Simulation summary

We ran r2SCAN with independent particles and r2SCAN's gap, where absorption reaches 1 per μm on LaMgSbO (P4/nmm, #129) (remark: by direct transitions alone, 1.12 eV above the indirect gap) and found that its photon energy at which absorption reaches 1 per μm is 2.37 eV.
We ran r2SCAN+rVV10 with independent particles and HSE06's gap, where absorption reaches 1 per μm on Cs₂PdS₂ (Immm, #71) (remark: by direct transitions alone, 0.67 eV above the indirect gap) and found that its photon energy at which absorption reaches 1 per μm is 2.88 eV.
When RbBr2F (P4/mmm) is calculated with r2SCAN with independent particles and HSE06's gap, where absorption reaches 1 per μm (remark: by direct transitions alone, 1.17 eV above the indirect gap), the photon energy at which absorption reaches 1 per μm is 3.98 eV.
We ran r2SCAN with independent particles and r2SCAN's gap, where absorption reaches 1 per μm on BaGaSiH (P3m1, #156) (remark: by direct transitions alone, 0.51 eV above the indirect gap) and found that its photon energy at which absorption reaches 1 per μm is 1.28 eV.